[PBEsol] In3GaN4 in Pm: a-axis length = 5.587 angstrom, unit-cell edge length b = 3.439 angstrom, cell parameter along the c axis = 5.991 angstrom, crystallographic density D_x = 6.782 g/cm^3, mean nearest-neighbor separation = 2.049 angstrom, lattice angle β of the conventional cell = 90.10 °